Calculated properties

wurtzite GaN, complex of substitutional Li on the Ga site and substitutional O on the N site, charge 0, spin 1/2, about Cs symmetry, nucleus: Li with 2 N at 1.94 Å and 1 O at 2.01 Å, part of the defect, 2.43 Å from the atom with the most spin by HSE → isotropic hyperfine constant a(⁷Li) -6.21 MHz, dipolar HFCC A_dip of ⁷Li (A∥ = A_iso + 2A_dip) 2.56 MHz, ⁷Li quadrupolar coupling constant CQ -0.35 MHz, electric field gradient asymmetry parameter 0.76, N↑ − N↓ in the atom's Voronoi cell 0.022 electrons, Ns↑ − Ns↓ in the atom's PAW sphere -0.001 electrons
chlorinated α-Al2O3(0001), with 5.1 terminal Cl and 5.1 bridging OH per nm², N atom (in C6H18N3Zr; bonded to 2 C and Zr; one of 2 alike) of the adsorbed product of the step O-H* + Zr(NMe2)4 → O-Zr(NMe2)3* + HNMe2, adsorption density 0.73 nm⁻² by r2SCAN+rVV10 (remark: the product may have lower forms) → minimum bond distance r_min(N–C) 1.45 Å, maximum bond distance r_max(N–C) 1.46 Å, d(N–Zr) 2.01 Å, vertical position with respect to the top non-H surface atom prior to adsorption 1.7 Å
rutile GeO2:Mo (P42/mnm) with Mo_Ge on 4.17% of Ge sites, 1.5×10²¹ cm⁻³, periodic charge-neutral doping, pristine r2SCAN lattice constants, SOC not included by r²SCAN (remark: not checked against measurements; other states lie between the host-like edges) → calculated energy gap change due to doping, between the band edges of host character 0.215 eV
CH2CHCHCH2/Rh(100), simulation cell of 1.16 nm² in the surface plane by optB88-vdW//rev-vdW-DF2 → coverage-averaged adsorption energy at 0.9/nm², per adsorbate, negative when stable -2.64 eV, coverage-averaged adsorption energy at 1.7/nm², per adsorbate, negative when stable -2.61 eV, coverage-averaged adsorption energy at 2.6/nm², per adsorbate, negative when stable -2.53 eV, coverage-averaged adsorption energy at 3.4/nm², per adsorbate, negative when stable -2.43 eV
non-crystalline InGaZnO4, Ga atom (bonded to 4 O; 3.96 Å from the defect) at an O vacancy with one H 3.4 Å away (charge -1; as H on metal; the missing O was bonded to 3 In and 1 Ga; the metals nearest to the vacant site are Ga at 1.5 Å, Zn at 1.9 Å, Ga at 2.2 Å, Zn at 3.2 Å and Ga at 3.3 Å) by r²SCAN (remark: such values missed their lab check; a learned potential made the glass; metals trap two of the electrons, and in HSE06 such forms are almost never as stable as charge +1) → ⁷¹Ga quadrupole coupling constant (C_Q) -14.2 MHz, quadrupolar asymmetry parameter ηQ 0.57
reaction Ir(C2H4)(Cp)* → Ir(Cp)* + C2H4* on Ir(100) by rev-vdW-DF2 (remark: this method puts whole depositions too far uphill; an adsorbate's ring lies on the surface, and has nearly left its metal) → reaction energy for separately adsorbed reactants and products -0.28 eV
SiH2Cl/Cl-covered δ-Ni2Si(100) (b < a < c, Ni-terminated, 5.7 Cl/nm²), simulation cell of 1.05 nm² in the surface plane by rev-vdW-DF2 → shortest Si–Ni bond length between adsorbate and surface 2.26 Å, shortest Cl–Ni bond length between adsorbate and surface 2.25 Å, intra-adsorbate Si–H bond length 1.49 Å, intra-adsorbate Si–Cl bond length 2.20 Å
Si2CN4 (Aea2), substitutional Pd on the C site by r2SCAN with HSE06 band edges (remark: such peaks were too low in GaN) → Eem (radiative e⁻ capture, initial charge 0) 2.16 eV
α-cristobalite SiO2 (101) with silanol number αOH = 4.9 nm⁻² (single silanols), O atom (in C12H21O5Ti; bonded to O and C; one of 2 alike) of the adsorbed product of the step O-Ti(C5Me5)(OMe)2* + O3 → O-Ti(OMe)2(C5Me5O3)* (earlier: Ti(C5Me5)(OMe)3 binds at O-H and loses OMe as MeOH), adsorption density 0.61 nm⁻² by r2SCAN ΔSCF on r2SCAN+rVV10 geometries (remark: not checked against measurements; the product may have lower forms) → O 1s BE shift due to initial-state effects (reference: O attached to one O in an isolated O3 molecule) -1.01 eV
Ta2C (P-3m1), Cr impurity, element-rich limits at μi = μi(pure element) or where a vacancy formation energy reaches zero, other compounds neglected by PBEsol on r2SCAN geometries (remark: not checked against measurements) → Q_int (equilibrium, Ta-rich, from the most stable site) 6.37 eV, Q_int (equilibrium, C-rich, from the most stable site) 7.37 eV
amorphous mixed oxide of indium, gallium and zinc in the atomic proportions 3:2:1, O atom (bonded to 2 In, 1 Ga and 1 Zn; 3.88 Å from the defect) at interstitial H (charge -1; as H on metal; nearest metals Zn at 1.7 Å, Zn at 1.8 Å, Ga at 3.1 Å, Zn at 3.1 Å and Ga at 3.2 Å) by HSE06 on r2SCAN geometries (remark: such values missed their lab check; a learned potential made the glass; usually not the lowest form at this charge) → ¹⁷O QCC (C_Q) -2.82 MHz
Cu atom adsorbed on the surface of a freestanding 1T-SnS2 monolayer by rev-vdW-DF2 (remark: at one charge the adatom has sunk in, nearly as a split interstitial; such values missed their lab check) → trap level Et − Ev (2+/+) -0.81 eV, trap depth Ec − Et (2+/+) 2.29 eV, vacuum-referenced (+2/+1) charge transition level -7.75 eV
amorphous InGaO_x (In/Ga = 2/1), O atom (of a hydroxyl; neighbours In at 2.13 Å (which has 6 O), In at 2.29 Å (6 O), In at 2.31 Å (5 O); H at 0.989 Å; 0.99 Å from the defect) at interstitial H (charge +1; as a hydroxyl; nearest metals In at 2.3 Å, In at 2.6 Å, In at 2.7 Å, In at 2.7 Å and Ga at 3.0 Å), convolved with a 1 eV broadening function, energies calibrated on the observed peak of ZnO by r2SCAN with half a core hole (remark: such values missed their lab check; a learned potential made the glass) → onset energy of the oxygen K-edge NEXAFS spectrum at the 0.25 Mb level 533.21 eV, intensity-weighted mean energy of the O K-edge absorption (528–548 eV) 540.26 eV, photon energy of the 1st of 5 absorption maxima at the oxygen K edge 534.9 eV, energy of the 2nd of 5 peaks in the O K-edge XANES 537.1 eV, energy of the 3rd of 5 peaks in the O K-edge XAS spectrum 538.9 eV, O K-edge XANES peak energy (peak 4 of 5) 540.8 eV
AlH(CH3)Cl adsorbed on Al/Ru-terminated RuAl(110) by rev-vdW-DF2 (remark: this method missed its lab check) → energy of adsorption (negative = exothermic) -2.92 eV, reaction energy to form it from solid aluminum and gaseous CH4, HCl and H2 -2.94 eV
the aqueous cleavage of the Zr-O bond of Zr(OH)F2-OZr(OH)3 (a cluster model of ZrO2) by OH⁻, 3 further explicit waters, etchant at 1 mol/L, hydrolysis by LC-ωPBE-D3(BJ)/SMD//B3LYP-D4 (remark: this method missed its lab check; the metal has fewer neighbors than in many solids, so may react far more easily than its film; the metal may hold too few waters; ωB97M-V's barriers on metals are below measured ones; forms with a further bridge, which can be much lower, were left out) → largest free energy barrier at 25 °C measured from the reactants or any preceding minimum 61.8 kJ mol⁻¹, log₁₀(k_TST/s⁻¹) per bond (25 °C, [etchant] = 1 M) 2.0
unsupported 6-cation-layer slab model of the rutile (P42/mnm) TiO2 (110) surface, bare 2×1 supercell of 38 Å² with 1 Ce substituting for Ti, dopants in the surface cation layer by r2SCAN+rVV10 (remark: this method missed its lab check) → Ce segregation energy relative to the film center, negative when favorable -0.813 eV per Ce
additional O atom in a-Ru50Zr50, mean across supercells by r2SCAN on a learned potential's geometries (remark: a learned potential made the glass) → mean hop length along the easiest spanning path 1.4 Å
freestanding (001)-oriented antipolar Pbca HfO2 thin film with a thickness of 6 cation layers, ε∥ = +1.5% (biaxial), both faces clean, (hkl) in the 10.0 × 5.2 × 5.0 Å setting by r2SCAN+rVV10 (remark: not checked against measurements; it may have no barrier to the lower form; only metastable) → specific surface energy (mean of both faces, relative to the equally strained crystal) 2.20 J/m², energy with respect to strain-free monoclinic bulk (P21/c) 661.1 meV per cation, ΔE above the lowest-energy configuration found for the same film 67 meV per cation, magnitude of the vacuum-level step across the film 0.00 eV
P at the coincidence interface of Cu(001) with TiN(001), one solute atom per 0.83 nm², matched at 13:9 surface cells, rotated by 33.7°, TiN strained by 1.5% and 1.5% by RPBE (remark: the same calculation in r2SCAN missed its lab check; an idealized interface, with no sites tried inside the TiN) → ΔW_sep per solute atom (Rice-Wang), solute on the Cu fracture surface, negative for embrittlement -0.73 eV
anatase TiO2(001) hydroxylated to 4.7 terminal OH groups/nm², C atom (bonded to 3 H and C; C-C 1.49 Å) of intact adsorbed acetylacetone (enol), adsorption density 0.78 nm⁻² by HSE06 ΔSCF on r2SCAN+rVV10 geometries (remark: the real surface's full reconstruction is left out) → C 1s core ionization energy (relative to the vacuum level of the surface with no adsorbate, calibrated using one experimental peak) 290.53 eV
clean (001) face of TiSi2 in the C54 structure, Mo atom (bonded to 6 C) of intact adsorbed Mo(CO)6, adsorption density 0.64 nm⁻² by r2SCAN+rVV10 (remark: the thin slab distorts; the surface is metastable, as it has a lower form; at best metastable, as a reacted form is lower) → minimum bond distance r_min(Mo–C) 2.00 Å, maximum bond distance r_max(Mo–C) 2.26 Å, vertical position with respect to the top non-H surface atom prior to adsorption 2.4 Å
4H-SiC (P6_3mc), complex of substitutional Mg on the Si site and substitutional Sc on the Si site, 4H polytype, charge -1, Cs symmetry, local vibrational mode: the 3rd highest of 3, mostly of atoms other than the defect's Mg, in a phonon gap by r²SCAN (remark: its lab check passed, but had no case like this; the ground state's spin is unsure) → harmonic wavenumber ν̃ 664 1/cm, harmonic frequency with ²⁶Mg replacing ²⁴Mg at the defect's Mg site 663 1/cm, harmonic wavenumber for ¹²C → ¹³C isotopic substitution at a site 2.10 Å from the Mg atom of the defect 649 1/cm
amorphous In-Ga-Zn oxide (In:Ga:Zn = 2:1:3), O atom (neighbours Ga at 1.88 Å (which has 4 O), In at 2.18 Å (5 O), In at 2.25 Å (4 O), In at 2.34 Å (5 O); 2.6 Å from the defect) at an O vacancy (charge 0; the missing O was bonded to 3 In; nearest metals In at 1.9 Å, In at 2.0 Å, In at 2.6 Å, Ga at 2.7 Å and Ga at 3.2 Å) by LAK on r2SCAN geometries (remark: such values missed their lab check; a learned potential made the glass) → ¹⁷O QCC (C_Q) 2.95 MHz, quadrupolar asymmetry parameter ηQ 0.59
interstitial hydrogen near the interface of hexagonal BN on single-layer WSe2, 0.5 Å into the monolayer WSe2 from interface 2, bonded to 1 N at charge +1, bonded to 1 B at charge -1, Fermi level at the VBM of monolayer WSe2, against H2 molecules by r2SCAN+rVV10 (remark: one site in one model; includes a wider rearrangement of the stack; not checked against measurements) → defect formation energy in charge state 0 1.96 eV